{"compound": "protolytic elimination of HCl from Pt(NH₂)Cl(CO)₂ + NH₃ to form Pt(NH₂)₂(CO)₂ in the gas phase", "method": "ωB97X-D3(BJ)", "Pt-N bond length in the first product (bond formed by the reaction) [Å]": 2.00, "Pt–N Mayer bond order in the first product (new bond)": 0.88, "Hirshfeld stockholder charge on the first product's platinum atom [e]": 0.35, "r_H–Cl (new bond in product 2) [Å]": 1.28, "second-product Mayer bond order for the newly created H–Cl bond": 0.99}